Simulation summary

## (110) Ag2 Mg1 Se4 Te1 surface (space group Imma, no. 74), slab thickness = 13.9 Å
DFT (r2SCAN) results
work function φ: 4.94 eV